Computed values

## Ga8 In1 Zn6(0001) [R-3, #148], 9.4 Å film
PBEsol+D3 results
work function: 4.10 eV

## CuAsO4 [I41md], (110) surface, 9.0 Å film
TM results
electron affinity: 7.30 eV

## Hf1 P2 Sc1(10-10) [R-3m, #166], 10.6 Å film
vdW-DF2 results
density of states within about 0.2 eV of the Fermi level: 0.535 states/eV per atom

## C1 O3 Ti4 [Pm-3m, #221]
PBEsol+DMFT results
largest lasting moment of a d shell in the paramagnet: 0.358 μB
largest instantaneous moment of a d shell: 1.604 μB
mass enhancement of the quasiparticles: 1.368

## CrCo5 [Pm]
r2SCAN results
remark: doubtful
lattice constant a: 2.504 Å
lattice constant b: 4.000 Å
lattice constant c: 6.624 Å
density: 8.837 g/cm³
mean distance to the nearest neighbour: 2.459 Å
mean distance from Cr to its 12 nearest neighbours: 2.499 Å

## Pd6B [C2/c], neutral B interstitial, 42-atom cell, B-rich
r2SCAN results
formation energy: -0.81 eV

## SrMg2Cu2Sn2 [R-3m]
PET-MAD-S 1.6 (machine-learned potential) results
elastic constant C44: 29.25 GPa
Poisson's ratio (Hill average): 0.228
longitudinal speed of sound in a polycrystal: 4.232 km/s
transverse speed of sound in a polycrystal: 2.511 km/s
elastic Debye temperature: 294.3 K

## ordered Sr$_{0.5}$Ca$_{0.5}$PdP [Pmm2, #25]
HISS results
density of states within about 0.4 eV of the Fermi level: 0.344 states/eV per atom